First-principles data

[DFT-r2SCAN] amorphous InGaZnO4 of low density (5.53 g/cm³), O atom (bonded to 1 Ga and 3 Zn; 3.79 Å from the defect) at interstitial H (charge -1; as a hydroxyl; nearest metals In at 2.5 Å, Ga at 2.5 Å, Ga at 2.6 Å, Zn at 2.6 Å and In at 3.1 Å) (remark: not checked against measurements; a learned potential made the glass; metals trap two of the electrons, and in HSE06 such forms are almost never as stable as charge +1; includes a lasting rearrangement of the glass; without the cell's charged background, about 0.2 eV higher per unit of positive charge; with the core hole its sign may differ): initial-state O 1s binding-energy shift (relative to its element's mean in the defect-free film) = -0.08 eV, initial-state O 1s binding-energy shift (relative to the same atom without the defect) = -0.03 eV